DFT results

Formula & Symmetry & Case & Theory & Electron affinity χ [eV] & measured \\
\hline
orthorhombic CdTlBr$_{3}$ & Pnma, no. 62 & (102) slab, terminated by Tl over Br, from the bulk band edges & r2SCAN+rVV10 & 3.13 & - \\
monoclinic SrGe$_{2}$F$_{6}$ & C2/m, no. 12 & (110) slab, terminated by F over Ge, from the bulk band edges & HSE06 & 1.88 & - \\
tetragonal Sn$_{2}$BeMgAs$_{4}$ & I$\bar{4}$, no. 82 & (001) slab, terminated by half a plane of As over MgSn, from the bulk band edges & HSE06 & 4.12 & - \\
Ge & - & (110) slab, terminated by half a plane of Ge over Ge, from the bulk band edges & r2SCAN & 4.50 & Ge (diamond, Fd-3m): electron affinity 4 eV (300 K) \\